monoclinic Al5ZrC6 in C2/m was studied in r2SCAN meta-GGA, where its mean distance d_avg of the 6 nearest atoms from the Al site equals 2.166 angstrom.